Calculated properties

We ran rev-vdW-DF2//r2SCAN+rVV10 on the reaction O-Cu(hfac)* + H2O → O-Cu(OH)* + Hhfac (co-reactant's ligand exchange; following O-H* + Cu(hfac)2 → O-Cu(hfac)* + Hhfac; the grafted Cu is bonded to one O of the surface) on hydroxylated α-cristobalite SiO2(101) with 4.9 single silanols per nm² (1.63 nm² cell) (remark: r2SCAN+rVV10 missed its lab check on barriers; a higher saddle may lie on the way) and found that its activation barrier (from the adsorbed state) is 1.29 eV, its transition-state energy (relative to the separated reactants) is 0.48 eV, its reverse barrier (from the adsorbed products) is 0.04 eV and its overall barrier (largest rise from any state to a later one, desorption included) is 1.63 eV.

When the reaction Si-O + HBr → Si-Br + H-O of one molecule with one Si-O bond in Si36F8O68 model of FSG (SiOF) containing 7 atom % F (at the bond with the lowest transition state found) is calculated with r2SCAN+rVV10 (remark: barely checked against measurements; the glass is a bond-switching model; probably about 0.2 eV too low, to judge by coupled cluster on molecules), the activation barrier (from the molecule's lowest state beside the bond) is 1.33 eV.

When the reaction O-H* + Mn(iPr-amd)2 → O-Mn(iPr-amd)* + HiPr-amd (first ligand exchange; iPr-amd = N,N'-diisopropylacetamidinato) on hydroxylated α-Al2O3(0001) with 15.3 bridging OH/nm² (1.37 nm² cell) is calculated with rev-vdW-DF2//r2SCAN+rVV10 (remark: r2SCAN+rVV10 missed its lab check on barriers; crowded by its periodic images), the activation barrier (from the adsorbed state) is 0.28 eV, the transition-state energy (relative to the separated reactants) is -0.73 eV and the reverse barrier (from the adsorbed products) is 0.06 eV.

We ran rev-vdW-DF2//r2SCAN+rVV10 on the etch step (*Ge)3GeBr + HF(g) → (*Ge)3GeF + HBr(g) (HF replacing Br) on mono-Br-terminated Ge(111), one Br per top-layer Ge (1.25 nm² cell) (remark: r2SCAN+rVV10 missed its lab check on barriers; a higher saddle may lie on the way) and found that its activation barrier (from the adsorbed state) is 1.34 eV, its transition-state energy (relative to the separated reactants) is 1.17 eV and its reverse barrier (from the adsorbed products) is 0.95 eV.